Calculated properties

compound, space group, system, method, adsorption energy of H by RPBE [eV], adsorption energy of CO by RPBE [eV], adsorption energy of H less that of CO by RPBE [eV]
Ac2BiTe, R-3m, (10-14) surface, RPBE, 0.20, -0.45, 0.66